BaZn$_2$Bi$_2$ (I4/mmm) (+1% uniaxial strain along [110]) was studied in revTPSS, where its electronic density of states near the Fermi level (within about 0.2 eV) equals 0.257 states/eV per atom.